DFT results

Within HSE06, the Sn–F–Sc complex in polar HfO2 (3-fold coordinated F, Δμ(O) = −2 eV) is found to have a trap depth of the first electron of 1.60 eV, a relaxation energy E_rel of the first electron of 1.41 eV, an optical ionisation energy of the first captured electron of 3.01 eV and a binding energy E_bind of 0.267 eV.